We ran DFT (r2SCAN) on SrTa2N4 in P2/m and found that its volume per atom is 14.6 Å^3/atom.
We ran r2SCAN+rVV10 on Ba₃Th₃Sb₂As₄ in P-3m1 and found that its volume per atom is 33.5 Å^3/atom.
We ran hybrid DFT (HSE06) on Ba₂LuNbO₆ in Fm-3m and found that its volume per atom is 14.7 Å^3/atom.
When Ni₃CdSnS₂ in R-3m is calculated with DFT (PBEsol), the volume per atom is 15.5 Å^3/atom.